With HSEsol, we obtain for LT-TiPtGe a calculated widest band gap in the vicinity of the Fermi level of 1.647 eV and a calculated occupied-unoccupied gap of 1.647 eV. With GGA-PBE, we obtain for the (001) surface of rock-salt ZrN (space group Fm-3m) (9.2 Å film) a surface energy of 1.42 J m⁻².